DFT results

Al1 B2 Ga1 N4 (Pm), +3% biaxial strain parallel to (010)
functional: r2SCAN-L
total energy per atom referenced to zero strain: 29.50 meV atom⁻¹
mean biaxial stress (tension positive): 18.28 GPa